Computed values

r2SCAN run on FeAl2 [Fddd], (001) surface, ending in FeAl2 over FeAl2 finished: half the trace of the surface stress tensor (tensile positive) = 2.1 N/m
r2SCAN run on Ni₄Hf₃Sb₄ (100) [No. 121], outermost layer 2 Ni, subsurface Hf₃Sb₄ finished: half the trace of the surface stress tensor (tensile positive) = 0.7 N/m